formula  space group  case  method  ⟨d(Be–O)⟩ over 3 O neighbors of the defect Be [Å]  length of the defect's S-O bond [Å]
beta-gallium oxide  C2/m  complex of beryllium incorporated on the gallium sublattice and sulfur incorporated on the oxygen sublattice (Be_Ga–S_O), +1 charge state, on 4-fold gallium and 3-fold oxygen sites, in C1 symmetry  RPBE at r²SCAN's lattice  1.616  1.727